First-principles data

We ran ωB97X-D3(BJ) on gaseous TeCl(OtBu) (name: (tert-butoxo)chlorotellurium) and found that its Hirshfeld charge on the Te atom is 0.29 e, its Hirshfeld charge on the Cl atom is -0.16 e and its Hirshfeld charge on the tert-butoxo ligand is -0.12 e.
When gaseous TeMe(NiPr2)⁻ (doublet, in loosely held pieces, anion of: (diisopropylamido)(methyl)tellurium) is calculated with ωB97X-D3(BJ), the Hirshfeld charge on the Te atom is -0.62 e and the Hirshfeld spin population on the Te atom is 0.00.